{"compound": "fluorite calcium fluoride", "system": "V_Ca, net spin 1 μB at charge -1 and 0 μB at charge -2", "method": "r2SCAN", "remark": "from an extrapolated curve; such barriers missed their lab check, and real ones can be far lower", "classical activation energy for hole capture at charge -2, from the CC diagram [eV]": 0.00}
{"compound": "aqueous Si-Si bond oxidation reaction SiH2F-SiH3 + H2SO5 (cluster model of silicon)", "system": "3 further explicit waters, etchant at 1 mol/L, its parts already together, multistep oxidation", "method": "LC-ωPBE-D3(BJ)/SMD//B3LYP-D4", "remark": "this method missed its lab check", "Gibbs free energy of the reactant complex relative to the separated reactants at 25 °C [kJ/mol]": 26.2, "G_rel of the Si–O bond-forming, H-transfer transition state TS1 (25 °C, zero at separated reactants) [kJ/mol]": 81.0, "Gibbs free energy change for forming the intermediate adduct from the separated reactants at 25 °C [kJ/mol]": 66.1, "G_rel of TS2 (Si–O formation, Si–Si and O–O scission, 2 × H transfer, 25 °C, zero at isolated reactants) [kJ/mol]": 103.3, "Gibbs free energy of the product complex relative to the separated reactants at 25 °C [kJ/mol]": -507.7}
{"compound": "silicon carbide (SiC)", "space_group": "F-43m", "system": "In_Si substitutional defect at a 90° Shockley partial with Si core, Burgers vector 1/6⟨112⟩, line along ⟨110⟩, glide plane (111), core structure: glide set, with the double-period reconstruction, one defect per 12.3 Å of line", "method": "HSE06 on r²SCAN geometries", "remark": "the same calculation in r2SCAN missed its lab check in Si", "segregation energy from the bulk (charge state -1) to the dislocation core (charge state +1), Fermi level at mid-gap, sign chosen so that positive means attraction [eV]": 1.31, "defect–dislocation binding energy for q = +1, positive for attraction [eV]": 3.04, "defect–dislocation binding energy for q = -1, positive for attraction [eV]": 1.21}
{"compound": "a-In-Ga-O (cation ratio In:Ga = 3:1)", "system": "O atom (neighbours Ga at 1.97 Å (which has 6 O), In at 2.10 Å (5 O), In at 2.19 Å (6 O), In at 2.29 Å (6 O)), defect-free, quenched sample 7, 1 eV broadening, energy scale calibrated to ZnO's measured peak", "method": "LAK with a full core hole on r²SCAN geometries", "remark": "not checked against measurements; a learned potential made the glass", "O K-edge absorption intensity at the top of peak 1 of 2 (as a cross section) [Mb]": 1.10, "O K-edge XANES peak height (absolute cross section, 2nd of 2 peaks) [Mb]": 0.95}
{"compound": "bare m-HfO2(-111) surface", "system": "C atom (in CH3S; bonded to 3 H and S) of reacted MeSH (split into CH3S (on Hf) and H (on O)), coverage 0.76 per nm²", "method": "HSE06 ΔSCF on r²SCAN+rVV10 geometries", "remark": "not checked against measurements; other products may be lower", "core-level C 1s binding-energy shift (relative to C bonded to 3 H and S in gaseous MeSH) [eV]": -1.44}
{"compound": "aluminum nitride (AlN)", "system": "Ga_Al–V_N complex, charge -2, spin 1/2, about Cs symmetry, nucleus: N with 4 Al at 1.88 to 2.01 Å, 2.01 Å from the atom with the most spin, mean of 2 alike", "method": "HSE06", "isotropic ¹⁴N hfcc [MHz]": 17.3, "¹⁴N anisotropic hyperfine constant b (A∥ = a + 2b) [MHz]": 1.35, "¹⁴N nuclear quadrupole coupling constant [MHz]": 0.48, "electric field gradient asymmetry parameter": 0.65, "site spin magnetisation (Voronoi-cell integration) [electrons]": 0.033, "s contribution to the site's PAW-sphere spin magnetisation [electrons]": 0.005}
{"compound": "non-crystalline Zr2Al2O7", "system": "reaction Al-O + H2 → Al-H + H-O of one molecule with one Al-O bond, at one 1.81 Å bond picked for a low transition state, with the attacked Al bonded to 5 O, and the leaving O to 1 Al and 2 Zr at angles of 101° and 125° to the bond", "method": "transition-state theory on r²SCAN+rVV10", "remark": "not checked against measurements; a learned potential made the glass; other bonds change too; may be several orders of magnitude too high; the search is unsure in glasses with a metal; the attacked bond doesn't fully break; no tunnelling or back reaction", "log10 rate coefficient (s⁻¹, molecule already at the bond, 25 °C)": 0.6, "log10 of the reaction rate per bond in s⁻¹ at 25 °C, in equilibrium with the gas at 1 bar": -17.5}
{"compound": "hydroxylated α-cristobalite SiO2(101) (single silanols, 4.9 OH/nm²)", "system": "reaction Y-O-H* + SiMe3(NMe2) → Y-O-SiMe3* + HNMe2 (next cycle's ligand exchange; following O-H* + YCp3 → O-Y(C5H5)2* + CpH and then O-Y(C5H5)2* + H2O → O-Y(C5H5)(OH)* + CpH and then O-Y(C5H5)(OH)* + H2O → O-Y(OH)2* + CpH; the grafted Y is bonded to three O and one OH of the surface), 1.63 nm² cell", "method": "rev-vdW-DF2//r²SCAN+rVV10", "remark": "r2SCAN+rVV10 missed its lab check on barriers; a barrierless path may exist; a surface group had already gained or lost an atom, unlike in the equation; the reference surface relaxed to a lower form; the starting fragment isn't quite the equation's", "barrier height ΔE‡ referenced to the adsorbed reactant state [eV]": 1.40, "barrier height measured from the separated reactants [eV]": 0.58, "back-reaction barrier from the surface-bound products [eV]": 1.73, "overall barrier for reaction and desorption, taken as the largest uphill energy difference from any earlier to any later state [eV]": 1.40}
{"compound": "In-Ga-Zn oxide (amorphous, 5:1:3 metal atomic ratio)", "system": "O atom (neighbours Zn at 1.90 Å (which has 4 O), In at 2.07 Å (5 O), In at 2.11 Å (5 O); 2.89 Å from the defect) at an O vacancy (charge +2; the missing O was bonded to 3 In and 1 Zn; nearest metals Zn at 2.1 Å, In at 2.5 Å, In at 2.6 Å, In at 2.8 Å and Zn at 3.1 Å)", "method": "LAK on r²SCAN geometries", "remark": "such values missed their lab check; a learned potential made the glass; includes a lasting rearrangement of the glass", "¹⁷O quadrupolar coupling constant C_Q [MHz]": 4.12, "quadrupolar asymmetry parameter η_Q": 0.39}
{"compound": "amorphous InGaZnO4 with 6.9 OH per nm²", "system": "band of the symmetric Zn-O stretch of O bonded to Al and two Zn (mixed with the Zn-O stretch of OH bonded to two Zn; In-O stretch of OH bonded to Al and In; one mode per cell) at the reacting site after the step O-AlCl2* + H2O → O-AlCl(OH)* + HCl (earlier: AlCl3 monomer binds at O-H and loses Cl as HCl), 1.2 nm² cell", "method": "r²SCAN+rVV10", "remark": "one small patch, and a learned potential made the glass; noisy force constants; the product may have lower forms", "bond-projected interatomic force constant in Cartesian coordinates [eV/Å²]": 7.9}
{"compound": "the reaction cyclo[C(CH3)(SiI)CHCHCHCH]* → (MeCp)* + SiI* on Si-terminated HfSi(210) (axes b < c < a)", "method": "harmonic transition-state theory on rev-vdW-DF2", "remark": "this method missed its lab check on barriers", "log10 of the forward rate coefficient in s⁻¹ at 200 °C": 7.1, "log10 of the forward rate coefficient in s⁻¹ at 300 °C": 8.2, "log10 of the forward rate coefficient in s⁻¹ at 400 °C": 8.9, "log10 of the backward rate constant in site⁻¹ s⁻¹ at 300 °C and unit coverages": 4.6}
{"compound": "H2O adsorbed on the (10-15) surface of ruthenium precovered with 0.6 p-cymene per nm²", "system": "1.69 nm² cell, cymene: p-cymene", "method": "RPBE//rev-vdW-DF2", "remark": "the same calculation in rev-vdW-DF2 missed its lab check on clean surfaces; the search may have missed a lower arrangement of the layer; the clean surface's cell may differ in width", "ΔE_ads relative to the clean surface (positive = weaker adsorption) [eV]": 0.00}
{"compound": "m-HfO2(001)/a-SiO2 heterostructure", "system": "O atom (bonded to 1 Si at 1.71 Å and 2 Hf at 2.11 to 2.17 Å; 3.4 Å from the defect's centre; at the interface) at interstitial H (charge +1; 1.5 Å into the amorphous SiO2 from the interface) in a stack", "method": "HSE06", "remark": "one small model of the interface", "ground-state O partial charge from intrinsic atomic orbitals [e]": -0.83}
{"compound": "amorphous Al2O3 film on amorphous In3GaZn2O8", "system": "Ga atom (bonded to 4 O at 1.80 to 1.91 Å; 2.5 Å from the defect's centre; 0.5 Å into the amorphous In3GaZn2O8 from the interface) at an O vacancy with added F (charge +1; 1.8 Å into the amorphous Al2O3 from the interface) in a stack", "method": "PBEsol ΔSCF on HSE06 geometries", "remark": "atoms' shifts narrowly missed their lab check; one small model of the interface; includes a wider rearrangement of the stack", "Ga 2p core-level shift relative to the same atom in the defect-free structure [eV]": 0.28, "initial-state contribution to the Ga 2p core-level shift relative to the same atom without the defect [eV]": 0.29, "ΔE_B^final(Ga 2p), screening term only, vs. the same atom without the defect [eV]": -0.01}
{"compound": "In-Ga-Zn oxide (amorphous, 10:1:1 metal atomic ratio)", "system": "O atom (bonded to 2 In and 2 Zn; 2.75 Å from the defect) at interstitial H (charge -1; as H on metal; nearest metals Zn at 1.8 Å, In at 1.9 Å, In at 2.9 Å, In at 3.3 Å and In at 3.4 Å)", "method": "r2SCAN", "remark": "not checked against measurements; a learned potential made the glass; the structure isn't a minimum in HSE06; usually not the lowest form at this charge; without the cell's charged background, about 0.2 eV higher per unit of positive charge; with the core hole its sign may differ", "O 1s BE shift (initial state only) vs. mean O BE of the defect-free film [eV]": -0.04, "initial-state contribution to the O 1s binding energy shift, referenced to the same atom with no defect present [eV]": 0.04}
{"compound": "non-crystalline Hf2Si2O5N2", "system": "reaction Si-N + HBr → Si-Br + H-N of one molecule with one Si-N bond, at one 1.78 Å bond picked for a low transition state, with the attacked Si bonded to 2 O and 2 N, and the leaving N to 1 Si and 3 Hf at angles of 98°, 112° and 136° to the bond", "method": "rev-vdW-DF2 on r²SCAN+rVV10 geometries", "remark": "barely checked against measurements; a learned potential made the glass; other bonds change too; probably about 0.2 eV too low, to judge by coupled cluster on molecules; the search is unsure in glasses with a metal; the highest of 2 saddles; a higher saddle may lie on the way", "ΔE‡ (relative to the separated gas molecule and glass) [eV]": 2.06}
{"compound": "zinc blende ZnS", "system": "P_S, net spin 1 μB at charge +2 and 0 μB at charge +1", "method": "HSE06 + one-dimensional multiphonon theory", "remark": "one charge is never the lowest (negative U); such values missed their lab check badly, and real capture can be far faster", "hole-capture cross section of the +1 charge state at room temperature, direct multiphonon process [cm²]": 2e-19, "hole-capture cross section of the +1 charge state at 150 K, direct multiphonon process [cm²]": 4.8e-22, "hole-capture cross section of the +1 charge state at 450 K, direct multiphonon process [cm²]": 1.9e-18, "hole trapping coefficient at room temperature via direct multiphonon emission, trap charge state +1 prior to capture [cm³/s]": 2.3e-12, "thermal activation energy of σ_p near 300 K, hole capture by the defect in charge state +1 [eV]": 0.17}
{"compound": "Si–N bond cleavage by F⁻ in the silicon nitride cluster model SiF3-NHSiH3 in aqueous solution", "system": "6 further explicit waters, etchant at 1 mol/L, associative path", "method": "PBE0-D3(BJ)/SMD//B3LYP-D4", "remark": "this method missed its lab check; another path, with a much lower barrier, may be taken instead; ωB97M-V's Si-N barriers are far below those from measured etch rates", "overall free-energy barrier ΔG‡ (25 °C, largest climb from the reactants or any earlier minimum) [kJ/mol]": 34.6, "log10 of the Eyring rate constant per bond (s⁻¹) at 25 °C and 1 M etchant": 6.7}
{"compound": "ScAl7N8", "space_group": "Cm", "system": "Li on Al's site, an ordered alloy, on the 2a site with 4 N neighbours at a mean 1.91 Å", "method": "r²SCAN with HSE06 band edges + a polaron self-interaction correction", "remark": "a lower state may be missing; such peaks were too low in GaN", "PL peak position for radiative electron capture by the -1 charge state [eV]": 2.72}
{"compound": "corundum (aluminum oxide)", "system": "C_O–N_O complex, charge +2, C1 symmetry, local vibrational mode: the highest of 2, shared by the defect's C and N", "method": "r2SCAN", "fraction of the mode's kinetic energy localized on the defect's C atom": 0.55, "fraction of the mode's kinetic energy localized on the defect's N atom": 0.41, "inclination to the c axis of the motion of the carbon atom in the defect [deg]": 35}
{"compound": "prereaction complex for gas-phase formation of Zr(PH2)Cl3 and HCl from ZrCl4 and PH3 by protonolysis", "system": "singlet", "method": "PW6B95-D3(BJ)//ωB97X-D3(BJ)", "remark": "not checked against measurements", "H_rel (298 K, separated reactants as zero) [kJ/mol]": -39.2}
{"compound": "In-Ga-Zn oxide (amorphous, 4:1:1 metal atomic ratio)", "system": "O atom (bonded to 2 In, 1 Ga and 1 Zn at 1.89 to 2.35 Å), defect-free, quenched sample 5", "method": "r2SCAN", "remark": "such values missed their lab check; a learned potential made the glass", "¹⁷O quadrupolar coupling constant C_Q [MHz]": -1.30, "quadrupolar asymmetry parameter η_Q": 0.69}
{"compound": "Si DB backed by three N atoms near the interface of Si3N4 with the polar faces of Al0.25Ga0.75N", "system": "5.1 Å into the amorphous Si3N4 from interface 2, the N face, (000-1), of Al0.25Ga0.75N against Si3N4, total charge 0, reaction: among the atoms of Si-H + NH3, a step that breaks Si-H, Si-H and N-H and forms Si-H, Si-H and H-N", "method": "HISS", "remark": "one path at one site in one model; not checked against measurements", "reaction energy ΔE_r (E_FS − E_IS) [eV]": 0.00}
{"compound": "diamond cubic Si", "space_group": "Fd-3m", "system": "Al on Si's site next to Se on Si's site, charge 0, spin 1/2, about C3v symmetry", "method": "PBEsol on HSE06 geometries", "remark": "probably depends on the cell's size", "spin population summed over all Al atoms [electrons]": 0.02, "spin population summed over all Se atoms [electrons]": 0.04, "spin population summed over all Si atoms [electrons]": 0.94}